Calculated properties

At the DD-r2SCAN level, Cu on Ga's site in zinc-blende GaAs (F-43m) (net spin 2 μB at charge 0 and 1 μB at charge -1) shows a mass-weighted displacement ΔQ between charge states 0 and -1 of 1.58 amu^½ Å and a largest shift in atomic position between the relaxed 0 and -1 charge states of 0.06 angstrom. According to hybrid DFT (HSE06), an unsaturated bond on a Ge atom bonded to three other Ge atoms, close to the interface of Al2O3 on Ge(001) (0.7 Å into the Ge from interface 1, the upper (001) face of Ge against Al2O3, total charge 0, reaction: Ge-H → H in one of that atom's back bonds) (remark: one path at one site in one model; not checked against measurements) has an energy of the final state relative to the initial state of 0.56 eV. According to PBEsol on r2SCAN geometries, an extra Na atom in amorphous Ru80P20 (relaxed from the largest voids, mean over sites) (remark: not checked against measurements; a learned potential made the glass) has a dissolution energy relative to bulk Na of 2.10 eV. According to rev-vdW-DF2, Cu in place of one Si atom 5.1 Å below the Si/Ti-terminated Ti5Si3(0001) surface (remark: this method missed its lab check on pure metals) has a substitution energy E_sub (Cu on the Si site, elemental solid reference states) of 2.12 eV. According to B3LYP-D4/C-PCM, the second transition state in the aqueous cleavage of the In-O bond of In(OH)2(H2O)-OSi(OH)3 (a cluster model of a silicate of In) by F⁻ (3 further explicit waters, etchant at 1 mol/L, a path on which the metal first binds the new group; at this point: 2 H transfers) has a magnitude of the imaginary frequency ν‡ of 1171 cm⁻¹. At the LAK on r2SCAN+rVV10 geometries level, 2H-MoTe2 (P63/mmc) with I on 2.08% of the Te sites (5.4×10²⁰ cm⁻³) (bulk layered crystal, periodic array of neutral dopants, at the undoped r2SCAN+rVV10 lattice, no spin-orbit coupling) (remark: not checked against measurements) shows an energy of the conduction valley at K relative to the band edge in the undoped host of 0.172 eV, a doped-minus-undoped energy of the conduction valley at K relative to the conduction band edge of 0.026 eV, a depth of the K valence valley below the VBM, undoped host of 0.025 eV and a doping-induced change in the depth of the K valence valley below the VBM of -0.007 eV. According to r2SCAN molecular dynamics, one impact of a neutral 25 eV Kr atom on bare Mo(110) surface (normal incidence, aimed 0.1 Å from the topmost Mo atom, impact parameters 0.10 Å to top-layer Mo and 1.47 Å to Mo lying 2.1 Å below the top, slab temperature 0 K) (remark: one trajectory, not a mean) has a kinetic energy of the remaining atoms at the end of the simulation (702 fs) of 4.23 eV, a rise in the system's potential energy when the run ends at 702 fs of 6.64 eV and a final energy loss to the surrounding solid through damping after 702 fs of 12.94 eV. According to r2SCAN+rVV10, a parallel bilayer of CdI2-type ZnCl2 sliding from AbC AbC to AbC BcA stacking (stacking written from the bottom layer up, anion sites capitalized) (remark: not checked against measurements) has an interlayer binding energy (in AbC BcA stacking) of 12.74 meV/Å². At the LAK on r2SCAN geometries level, an In atom (bonded to 5 O; 3.95 Å from the defect) at interstitial H (charge -1; as a hydroxyl; nearest metals Ga at 2.3 Å, Ga at 2.4 Å, In at 2.6 Å, In at 2.8 Å and Ga at 3.0 Å) in amorphous InGaO_x (In/Ga = 2/1) (remark: such values missed their lab check, which had only other elements; a learned potential made the glass; it may ionize in a larger cell; metals trap two of the electrons, and in HSE06 such forms are almost never as stable as charge +1; includes a lasting rearrangement of the glass; the sign means little, as η is near 1) shows a ¹¹⁵In NQCC (C_Q) of -344 MHz. According to harmonic transition-state theory on RPBE//rev-vdW-DF2, Cl loss from SiH2Cl2* to give SiH2Cl* and Cl* on the Si-terminated (110) facet of Mo3Si already carrying 17.7 Mo adatoms per nm² (supercell area of 1.35 nm²) (remark: an adsorbed state may be short-lived; it may split as it lands; may be too fast, as any rise to the separated fragments isn't counted; a reactant or product has no intact minimum; further bonds break past the saddle) has a log10 of the forward rate constant in s⁻¹ at 200 °C of 12.4, a log10 of the forward rate constant in s⁻¹ at 300 °C of 12.5 and a log10 of the forward rate constant in s⁻¹ at 400 °C of 12.5. At the PBEsol ΔSCF on r2SCAN+rVV10 geometries level, a C atom (in C4H10Ga; bonded to 2 H, C and Ga; one of 2 alike) of the adsorbed product of the step O-H* + GaEt3 → O-GaEt2* + C2H6 on hydroxylated rutile SnO2(110) with surface densities of 4.7 terminal and 4.7 bridging OH per nm² (adsorption density 0.78 nm⁻²) (remark: its lab check passed, but had no case like this; the product may have lower forms) shows an E_B(C 1s) (adsorbate-free surface E_vac = 0, calibrated to one experimental line) of 288.71 eV. At the r2SCAN with HSE06 band edges level, tin on the indium site (Sn_In) in Al3 As4 In1 (P-43m, cubic) (ordered structure, atoms exchanged with the bulk elements) (remark: not checked against measurements) shows a defect formation energy with E_F halfway between the VBM and CBM of 0.77 eV and an equilibrium charge state for a mid-gap Fermi level of 1 e.